First-principles data

DFT (r2SCAN) gives extra H atom at an interstitial site near the amorphous Al2O3/amorphous In3GaZn2O8 interface (within amorphous In3GaZn2O8, 5.3 Å off interface 1, attached to 1 O in charge state q = +1, to 1 In and 1 Zn in charge state q = -1) (remark: one site in one model; shallow levels aren't counted) a charge state stable throughout the band gap of amorphous In3GaZn2O8 of 1 e.

hybrid DFT (HSE06) gives extra H atom at an interstitial site near the amorphous HfO2/amorphous In3GaZn2O8 interface (within amorphous HfO2, 0.1 Å off interface 2, attached to 1 O in charge state q = +1, to 1 Hf and 1 In in charge state q = -1) (remark: one site in one model; shallow levels aren't counted) a charge state stable throughout the band gap of amorphous In3GaZn2O8 of 1 e.